compound	system	method	remark	result
layered hexagonal (held flat) AlN with Y on 8.33% of the cation sites	clamped to the wurtzite phase's (0001) plane at -1% biaxial strain, one quasi-random Al44Y4N48 cell	HSE06 on r2SCAN+rVV10 geometries	not checked against measurements	energy relative to the wurtzite film 476.9 meV per formula unit
a-InGaZnO (In:Ga:Zn = 5:1:6)	O atom (bonded to 2 In and 1 Ga; 3.94 Å from the defect) at an O vacancy with one H 3.7 Å away (charge -1; as H on metal; the missing O was bonded to 2 In and 2 Zn; the metals nearest to the vacant site are Zn at 1.8 Å, In at 2.0 Å, Zn at 2.3 Å, In at 2.7 Å and In at 3.4 Å)	r2SCAN meta-GGA	such values missed their lab check; a learned potential made the glass; it may ionize in a larger cell; metals trap two of the electrons, and in HSE06 such forms are almost never as stable as charge +1	quadrupole coupling C_Q of ¹⁷O 3.38 MHz; field-gradient asymmetry η 0.64